Computed values

Calculations on Pt2Mo-type VNi₂ (+3.6% biaxial strain in the (001) plane, other dimensions held) with vdW-DF3-opt1 yield a density of states within about 0.2 eV of the Fermi level of 0.970 states/eV per atom and a mean Fermi velocity of 3.201 10⁵ m/s. With DFT (PBEsol), we obtain for AlGaN₂ (P3m1, No. 156) a transverse speed of sound in a polycrystal of 4.880 km/s and an elastic Debye temperature of 727.8 K. Calculations on NaCdCl₃ (R3̄, No. 148) with HLE17 yield a calculated smallest direct gap of 5.124 eV. With r2SCAN meta-GGA, we obtain for orthorhombic barium disilicide (-1.5% biaxial strain in the (010) plane) (remark: doubtful) a mean electron effective mass of 0.39 m_e. Calculations on TiMoRuIr₅ (Pmm2, No. 25) with HSE06 hybrid DFT yield a density of states within about 0.2 eV of the Fermi level of 0.308 states/eV per atom. Calculations on ScGaO₃ (C2/c, No. 15) with HSE06 hybrid DFT yield a calculated smallest direct gap of 5.399 eV. With r2SCAN meta-GGA, we obtain for TaZr₃SnO₁₀ (R3m, No. 160) a volume of 11.2 Å³/atom. Calculations on MgTaRuCu (F4̄3m, No. 216) with DFT (PBEsol) yield an elastic constant C44 of 83.64 GPa, a Poisson's ratio (Hill average) of 0.366, a longitudinal speed of sound in a polycrystal of 4.871 km/s, a transverse speed of sound in a polycrystal of 2.240 km/s and an elastic Debye temperature of 305.9 K. Calculations on LiAg₂PS₄ (I4̄2m, No. 121) with PET-OMat-S (machine-learned potential) yield a lowest optical phonon at the zone centre (negative if imaginary) of 43.79 cm⁻¹. Calculations on WSiC₂ (R3m, No. 160) (-0.8% uniaxial strain along [1-100]) with PET-MAD-S 1.6 (machine-learned potential) yield a volume of 11.3 Å³/atom. Calculations on Y₃PdZn₂ (P4/mmm, No. 123) with AM05 (remark: doubtful: it includes the strain energy of another functional's geometry) yield a formation energy of -0.51 eV/atom. Calculations on Al₂IBr (C2/m, No. 12) with r2SCAN+D3(BJ) yield a mean electron effective mass of 0.56 m_e. With WC, we obtain for Sc4SeS4 (C2/m) (remark: doubtful: it includes the strain energy of another functional's geometry) a formation energy of -2.05 eV/atom. With r2SCAN+D3(BJ), we obtain for fcc xenon (Fm3̄m, No. 225) a volume of 61.2 Å³/atom. With DFT (PBEsol), we obtain for MgScBi (P4/nmm, No. 129) a lowest optical phonon at the zone centre (negative if imaginary) of 63.50 cm⁻¹. With r2SCAN meta-GGA, we obtain for AlPO4 (P6422) a mean electron effective mass of 0.54 m_e. With PET-MAD-S 1.6 (machine-learned potential), we obtain for AuRh₇ (Fm3̄m, No. 225) (remark: without LO-TO splitting) a highest zone-center phonon frequency of 231 cm-1. Calculations on Ti₃VC₄ (Cmmm, No. 65) with MACE-MPA-0 (machine-learned potential) yield a formation energy of -0.80 eV/atom. With rev-vdW-DF2, we obtain for Ti2Pt2Se5Te3 (Pm) a density of 7.506 g/cm³, a mean distance to the nearest neighbour of 2.553 Å, a lattice constant a of 6.140 Å, a lattice constant b of 3.674 Å, a lattice constant c of 12.59 Å and a β of the conventional cell of 100.2 °. With TASK, we obtain for Hf₃ZrS₈ (R3̄m, No. 166) (+3.6% uniaxial strain along [1-100], other dimensions held) a calculated smallest direct gap of 1.969 eV. With rev-vdW-DF2, we obtain for Ta4ZrTe10 (R3m) a density of states within about 0.4 eV of the Fermi level of 0.701 states/eV per atom. Calculations on FeMg₆Ge₂ (P6̄2m, No. 189) (-3% biaxial strain in the (11-20) plane) with r2SCAN meta-GGA yield a density of states within about 0.2 eV of the Fermi level of 0.363 states/eV per atom, a spin polarisation near the Fermi level of -15.16 %, a largest spin moment on one atom of 2.666 μB and a mean in-plane stress, positive in tension of -4.410 GPa. Calculations on Au4Ag3CdIn (P-1) (P-1 order with 100% unlike pairs) with HSE06 hybrid DFT yield a calculated band gap of 0.00 eV. Calculations on Fe₆ZnGe (P4/mmm, No. 123) with HSE06 hybrid DFT (remark: doubtful: it relaxed to a cell whose proportions differ from the given one's by over 8%) yield a volume of 12.9 Å³/atom. Calculations on Sn₅Se₆ (R3̄m, No. 166) with r2SCAN+rVV10 yield a volume of 26.6 Å³/atom. With AM05, we obtain for Ti6VAl5 (P2/m) a density of states within about 0.4 eV of the Fermi level of 0.951 states/eV per atom. With HSE06+D3, we obtain for cyanogen (Pbca, No. 61) (at 0.5 GPa) a longest distance from N to its first shell of neighbours of 1.153 Å and a change in volume of -6.163 %. With HSE06 hybrid DFT, we obtain for Ag₃PSe₄ (Pmn2₁, No. 31) (+3% biaxial strain in the (001) plane) (remark: doubtful: this method may have relaxed the cell to another structure than the given one) a calculated smallest direct gap of 1.339 eV, an energy relative to the unstrained cell of 9.393 meV/atom and a mean in-plane stress, positive in tension of 1.931 GPa. With HSE06 hybrid DFT, we obtain for Cr₃Ge (Fm3̄m, No. 225) (-1% biaxial strain in the (111) plane) a net magnetic moment of 0.50 μB/atom. With rVV10, we obtain for C₁₀H₈Br₂I₂N₂Pd (P1̄, No. 2) a lowest optical phonon at the zone centre (negative if imaginary) of 31.80 cm⁻¹. Calculations on Nb₄GaC₂P (P6̄m2, No. 187) (at 4.5 GPa) with r2SCAN meta-GGA yield a density of states within about 0.2 eV of the Fermi level of 0.352 states/eV per atom. Calculations on C₆H₈FNSe₂ (P4₁, No. 76) with DFT-LDA yield a calculated band gap of 2.57 eV.